Simulation summary

Lu₂SSe₂ (No. 71), -1% [001] uniaxial strain
functional: mTASK
hole effective mass (harmonic mean over directions): 0.438 m_0